[DFT-PBE] (001)-oriented Ag2LaSi2 surface (I4/mmm, tetragonal): surface energy = 1.16 J m⁻²
[DFT (r2SCAN)] (210)-oriented SnMgLa surface (Pnma, orthorhombic): surface energy = 0.81 J m⁻²
[DFT (r2SCAN)] (211)-oriented BiGaCa6O2 surface (Fm-3m, cubic): surface energy = 0.85 J m⁻²
[DFT-PBE] (0001)-oriented Pt6Li3Cs surface (P-62m, hexagonal), another cut: surface energy = 0.51 J m⁻²
[DFT (r2SCAN)] (001)-oriented Pt2Th surface (I4/mmm, tetragonal): surface energy = 1.15 J m⁻²
[r²SCAN+rVV10] (331)-oriented ZB InP surface (remark: may be polar): surface energy = 1.08 J m⁻²; vs experiment: InP (F-43m): surface energy 0.86 J/m² ((110) face, fracture surface energy)
[r²SCAN+rVV10] (001)-oriented BiTa9 surface (Pmmn, orthorhombic): surface energy = 0.26 J m⁻²
[r²SCAN+rVV10] (110)-oriented LiAsO3 surface (C2/c, monoclinic): surface energy = 0.60 J m⁻²
[DFT (r2SCAN)] UZrSi (P4/nmm), (001) surface: surface energy = 1.73 J m⁻²
[r²SCAN+rVV10] (10-10)-oriented AlLaN2 surface (P3121, trigonal): surface energy = 2.05 J m⁻²
[r²SCAN+rVV10] (001)-oriented SnGa2InAu2 surface (P-4m2, tetragonal): surface energy = 0.91 J m⁻²
[DFT-PBE] LiLa3 (Pm-3m), (221) surface: surface energy = 0.73 J m⁻²
[DFT (r2SCAN)] (100)-oriented AgSc3N surface (Pm-3m, cubic): surface energy = 1.31 J m⁻²
[r²SCAN+rVV10] LiPaO3 (Immm), (121) surface: surface energy = 0.81 J m⁻²
[DFT (r2SCAN)] (101)-oriented RhYSi3 surface (I4mm, tetragonal): surface energy = 1.38 J m⁻²
[DFT (r2SCAN)] (112)-oriented Pd6P surface (I4/mmm, tetragonal): surface energy = 1.54 J m⁻²
[r²SCAN+rVV10] (21-30)-oriented CuBiTeSe surface (P63mc, hexagonal): surface energy = 0.44 J m⁻²
[DFT-PBE] (001)-oriented FeLaSi surface (P4/nmm, tetragonal), no spin: surface energy = 0.37 J m⁻²
[r²SCAN+rVV10] (001)-oriented NiLaSi surface (P4/nmm, tetragonal), no spin: surface energy = 0.57 J m⁻²
[DFT-PBE] (100)-oriented Rh4LaBa surface (F-43m, cubic), another cut: surface energy = 1.24 J m⁻²
[DFT-PBE] (100)-oriented NaCl-type YSb surface: surface energy = 0.53 J m⁻²
[r²SCAN+rVV10] (110)-oriented Ni4Mo surface (I4/m, tetragonal), no spin: surface energy = 3.19 J m⁻²
[DFT-PBE] (10-12)-oriented AuBaSb surface (P63/mmc, hexagonal): surface energy = 0.49 J m⁻²
[DFT-PBE] BaIr (P63/mmc), (11-20) surface: surface energy = 0.67 J m⁻²